Simulation summary

## cubic SrSi2 (001) surface, 6.6 Å thick film
SCAN results
remark: doubtful: it includes the strain energy of another functional's geometry
surface energy γ: 0.94 J m-2

## rhombohedral InGa2Al2As5 (indium gallium aluminum arsenide) (R3m, no. 160), (11-20)-oriented surface, 6.2 Å thick film
DFT (PBEsol) results
CBM depth below vacuum: 4.82 eV

## trigonal Cd3SeTe2 (P3m1, no. 156), neutral missing Te atom (site 1 of 4), 36-atom supercell
DFT (PBEsol) results
calculated widest gap in the density of states around EF: 0.386 eV
calculated highest occupied to lowest unoccupied eigenvalue gap: 0.386 eV

## beta-SbO2 (001) surface, 9.1 Å thick film
PBE+D3(BJ) results
remark: doubtful: it includes the strain energy of another functional's geometry
surface energy γ: 1.43 J m-2

## rhombohedral BeSnAs2 (beryllium tin arsenide) (R3m, no. 160), (11-20)-oriented surface, 4.0 Å thick film
DFT (PBE) results
E_vac − E_VBM: 5.19 eV

## zircon-type ScAsO4 (I41/amd)
DFT (r2SCAN) results
V/N: 11.6 Å³ per atom

## rhombohedral InAlO3 (indium aluminum oxide) (R3c, no. 161)
DFT (PBEsol) results
modulus of rigidity (Hill average): 101.8 GPa
modulus of elasticity (Hill average): 257.2 GPa
C11: 376.0 GPa
C12: 155.3 GPa
C13: 92.39 GPa
C33: 251.1 GPa

## O1-CoO2, 2D slab, 2-layer
r2SCAN+D3(BJ) results
work function: 8.08 eV

## orthorhombic Ga3P2As (Imm2, no. 44)
GLLB-SC results
calculated VBM–CBM gap: 2.24 eV

## hexagonal CoNb3S6 (cobalt niobium sulfide) (P6322, no. 182)
DFT (PBE) results
electronic density of states near the Fermi level (within about 0.4 eV): 0.480 states/eV per atom

## monoclinic WMo3 intermetallic (C2/m, no. 12), (100)-oriented surface, 8.9 Å thick film
rev-vdW-DF2 results
remark: doubtful: it includes the strain energy of another functional's geometry
surface energy γ: 3.32 J m-2

## anti-CdI2-type Ti2O (10-10) surface, 7.7 Å thick film
DFT (PBE) results
electronic density of states near the Fermi level (within about 0.2 eV): 1.440 states/eV per atom

## orthorhombic Hf2ZrTi2N5 (hafnium zirconium titanium nitride) (Imm2, no. 44), C on the N site (site 4 of 5), 10% C-doped
vdW-DF-C09 results
electronic density of states near the Fermi level (within about 0.4 eV): 0.352 states/eV per atom

## Ta2NbAl9 (C2/m), (100) surface, 4.2 Å film
WC results
remark: doubtful: it includes the strain energy of another functional's geometry
surface energy γ: 2.46 J m-2

## hexagonal HfB2 (11-20) surface, 6.3 Å thick film
DFT (PBEsol) results
mean nearest-neighbor separation: 1.986 angstrom
film thickness measured between the outermost atomic centers: 4.818 angstrom
minimum interatomic distance: 1.743 angstrom

## Ga5AlAs6 (P3m1), neutral As vacancy (site 2 of 6), 36-atom cell
DFT (PBEsol) results
mean outward displacement of first-shell atoms from the defect site: -0.316 angstrom
maximum change in position of a host atom: 0.446 angstrom